Crystal, Space group, Method, Remark, Result, experimental value
Na2NbO6Ta, "R3, rhombohedral", DFT (PBE), -, mean high-frequency relative permittivity 5.193; directionally averaged long-wavelength refractive index 2.279; double refraction (n_e − n_o) -0.044, -
Al2AsGa2P3, "Cm, monoclinic", DFT (r2SCAN), -, mean high-frequency relative permittivity 8.605; directionally averaged long-wavelength refractive index 2.933, -
O4SnZr, "I41/amd, tetragonal", DFT (PBE), -, mean high-frequency relative permittivity 5.074; directionally averaged long-wavelength refractive index 2.253; double refraction (n_e − n_o) 0.193, -
aluminum arsenide (AlAs), -, DFT (PBEsol), -, mean high-frequency relative permittivity 9.592; directionally averaged long-wavelength refractive index 3.097; double refraction (n_e − n_o) 0.000, "electronic permittivity = 8.16 (zincblende), refractive index = 3.2 (300 K)"
MoNa4O8W, "F-43m, cubic", DFT (r2SCAN), -, mean high-frequency relative permittivity 2.770; directionally averaged long-wavelength refractive index 1.664; double refraction (n_e − n_o) 0.000, -
hexagonal antiperovskite Ba3BiN, -, DFT (PBE), doubtful, mean high-frequency relative permittivity 11.71; directionally averaged long-wavelength refractive index 3.422, -
Ge2HfN8Si2Sn, "P1, triclinic", DFT (PBEsol), -, mean high-frequency relative permittivity 6.440; directionally averaged long-wavelength refractive index 2.538, -
GeO8SiZr2, "Pm, monoclinic", DFT (PBEsol), -, mean high-frequency relative permittivity 4.771; directionally averaged long-wavelength refractive index 2.184, -